1. orthorhombic ZrFeH<sub>3</sub> [Cmcm], transition: Néel: PBE force theorem Curie-Weiss temperature by the force theorem -176 K
2. monoclinic Tl<sub>2</sub>TeCl<sub>6</sub> [P2<sub>1</sub>/c]: DFT-PBE energy of formation -0.88 eV/atom
3. Bi2TiO5 [Cmc21]: DFT-PBE volume 16.3 Å³/atom
4. rhombohedral Tl<sub>2</sub>PbMo<sub>2</sub>O<sub>8</sub> [R-3m]: DFT-r2SCAN net moment 0.00 μB/atom
5. cubic LiRh [Pm-3m]: DFT-PBE volume 12.4 Å³/atom
6. rhombohedral YTa<sub>2</sub>Nb<sub>2</sub>N<sub>5</sub> [R-3m]: DFT-PBE net moment 0.00 μB/atom
7. tetragonal MgAl<sub>2</sub>Se<sub>4</sub> [I-4]: r²SCAN+rVV10 net moment 0.00 μB/atom
8. monoclinic CsGaO<sub>2</sub> [C2/c]: DFT-r2SCAN density 4.52 g/cm³, energy above competing phases 89 meV/atom, cohesive energy 4.21 eV/atom